Simulation summary

| formula | system | method | remark | result |
|---|---|---|---|---|
| gas-phase dissociation MoCp2Cl2⁺ → MoCp2Cl⁺ + Cl | - | ωB97M-V//ωB97X-D3(BJ) | not checked against measurements; a ground state's spin is unsure | 0 K dissociation energy 2.46 eV |
| a-InGaZnO (In:Ga:Zn = 4:2:3) | O atom (bonded to 1 Ga and 3 Zn; 3.21 Å from the defect) at interstitial H (charge -1; as H on metal; nearest metals In at 1.9 Å, Ga at 2.0 Å, Ga at 2.1 Å, Ga at 2.8 Å and Zn at 3.4 Å) | r2SCAN | such values missed their lab check; a learned potential made the glass; usually not the lowest form at this charge | C_Q(¹⁷O) 2.32 MHz; η (EFG) 0.88 |
| O-terminated TiN(111) with 1 ML O on the sites of the next N layer and H on 1/3 of the O atoms | reaction O-H* + MoCp2H2 → O-MoH2(C5H5)* + CpH (MoCp2H2 = bis(cyclopentadienyl)dihydridomolybdenum), A = 0.93 nm² per cell | r2SCAN+rVV10 | not checked against measurements; the gaseous product is hardly bound there | reaction energy with the products still adsorbed, referenced to the separated reactants 0.77 eV |
| indium zinc oxide (amorphous, 1 In per 1 Zn) | in the absence of defects | r2SCAN with semicore states | such values missed their lab check; a learned potential made the glass | mean size of the quadrupole coupling C_Q of ⁶⁷Zn (highest of 4 quenched samples) 23.0 MHz; scatter (1σ) of the mean size of the quadrupole coupling C_Q of ⁶⁷Zn (over 4 quenched samples) 1.6 MHz |
| Gd–Ti co-doped polar o-phase ZrO2 (Pca2_1) with Gd on 6.25% and Ti on 3.12% of cation sites, compensated by vacancies on 1.56% of O sites | 0 GPa, Zr29Gd2TiO63 quasirandom supercell, single configuration, single domain, 1-axis on the long axis, 3-axis on the polarization vector as defined from cubic fluorite | r2SCAN+rVV10 | not checked against measurements | piezoelectric tensor component e33 -1.45 C m⁻²; piezoelectric tensor component e31 -1.57 C m⁻²; piezoelectric tensor component e32 -1.78 C m⁻²; piezoelectric tensor component e15 -0.18 C m⁻²; piezoelectric tensor component e24 0.78 C m⁻² |
| F-terminated m-ZrO2(-111) (18.0 F nm⁻²) | reaction Zr* + F* + Zn(C2H5)2(g) → Zr(C2H5)* + ZnF(C2H5)(g) at a top Zr atom (originally bonded to already come out onto the surface, 6.4 Å from its site, and has 6 F), on a reconstructed surface, cell area 1.33 nm² | ωB97M-V//r2SCAN+rVV10 | not checked against measurements; includes a rearrangement of the surface; the surface has many rebuilt forms, and lower ones may exist; the surface is metastable, as it has a lower form | reaction energy for uptake of the ligand 1.00 eV |
| non-crystalline Ta2O5 with 4.7 surface OH groups per square nanometer | reaction O-H* + Mo(NtBu)2(NMe2)2 → O-Mo(NtBu)(NHtBu)(NMe2)2* (Mo(NtBu)2(NMe2)2 = bis(tert-butylimido)bis(dimethylamido)molybdenum), A = 1.27 nm² per cell | optB88-vdW//r2SCAN+rVV10 | r2SCAN+rVV10 missed its lab check on barriers; a lower, reacted state exists; crowded by its periodic images; one patch of a glass that a learned potential made; the slab has a lower form | Ea from the adsorbed state 0.67 eV |
| amorphous InGaZnO4 of low density (5.24 g/cm³) | O atom (bonded to 1 In, 2 Ga and 1 Zn; 2.53 Å from the defect) at an O vacancy (charge 0; the missing O was bonded to 1 In, 1 Ga and 2 Zn; nearest metals Ga at 1.5 Å, In at 1.9 Å, Zn at 2.4 Å, Zn at 2.5 Å and Zn at 3.6 Å) | r2SCAN | not checked against measurements; a learned potential made the glass; with the core hole its sign may differ | initial-state O 1s core-level shift (CLS) from the mean O binding energy in the defect-free film 1.19 eV; O 1s binding energy shift without final-state effects, relative to the same atom in the absence of the defect 0.17 eV |